Simulation summary

[the mean of r2SCAN and BEEF-vdW] O2 on a monolayer of Rh on Ir(111), bare (remark: may be unconverged): work function before O2 arrives = 5.17 eV